| Crystal | Case | Method | Remark | Result |
|---|---|---|---|---|
| amorphous GeS2 | reaction Ge-S + H2S → Ge-SH + H-S of one molecule with one Ge-S bond, at one 2.21 Å bond picked as typical, with the attacked Ge bonded to 4 S, and the leaving S to 2 Ge at an angle of 98° to the bond, at the transition state | r2SCAN+rVV10 | a learned potential made the glass | Bader charge of the attacked Ge 1.30 e; Bader charge of the leaving S -0.64 e; Bader charge of the molecule's S -0.27 e; Bader charge of the transferred H 0.25 e |
| amorphous GeSe2 | reaction Ge-Se + HF → Ge-F + H-Se of one molecule with one Ge-Se bond, at one 2.37 Å bond picked as typical, with the attacked Ge bonded to 4 Se, and the leaving Se to 2 Ge at an angle of 98° to the bond, at the transition state | r2SCAN+rVV10 | a learned potential made the glass; the highest of 2 saddles | Bader charge of the attacked Ge 1.24 e; Bader charge of the leaving Se -0.34 e; Bader charge of the molecule's F -0.72 e; Bader charge of the transferred H 0.28 e |
| GeO2 with an amorphous structure | reaction Ge-O + CH3OH → Ge-OCH3 + H-O of one molecule with one Ge-O bond, prior to exposure to the molecule, single site chosen for low TS energy: bond length 1.77 Å, attacked Ge bound to 4 O, leaving O bound to 2 Ge at 124° to the bond | r2SCAN+rVV10 | a learned potential made the glass | Bader charge of the attacked Ge 2.50 e; Bader charge of the leaving O -1.25 e |
| GeSe with an amorphous structure | reaction Ge-Se + HF → Ge-F + H-Se of one molecule with one Ge-Se bond, at one 2.4 Å bond picked as typical, with the attacked Ge bonded to 2 Se and 2 Ge, and the leaving Se to 2 Ge at an angle of 96° to the bond, with the molecule beside it, before it reacts | r2SCAN+rVV10 | a learned potential made the glass | Bader charge of the attacked Ge 0.44 e; Bader charge of the leaving Se -0.50 e; Bader charge of the molecule's F -0.80 e; Bader charge of the transferred H 0.68 e |